NbMoCo (Cm), at p = 5 GPa / r2SCAN meta-GGA / D(E) averaged from about 0.4 eV below to about 0.4 eV above E$_F$ 0.956 states/eV per atom
UPt$_4$B (P6/mmm), +0.5% equibiaxial strain in (11$\bar{2}$0) / rMS-RPBEl (remark: doubtful: the cells may be in different spin or electronic states, so their differences needn't come from the stated change) / D(E) averaged from about 0.4 eV below to about 0.4 eV above E$_F$ 0.923 states/eV per atom / DOS spin polarization near E$_F$ 64.50 % / max. atomic spin moment m$_s$ 2.192 Bohr magnetons
Pt$_5$Cu$_7$ (Cm), under biaxial strain of +3% in the (001) plane, other dimensions fixed / vdW-DF-C09 / D(E) averaged from about 0.4 eV below to about 0.4 eV above E$_F$ 0.690 states/eV per atom
Ru$_6$Cu$_2$IrCo$_6$ (Cm), uniaxial strain ε = -1.6% along [001] / HISS (remark: not the ground state) / D(E) averaged from about 0.4 eV below to about 0.4 eV above E$_F$ 0.406 states/eV per atom / DOS spin polarization near E$_F$ -25.90 % / max. atomic spin moment m$_s$ 2.426 Bohr magnetons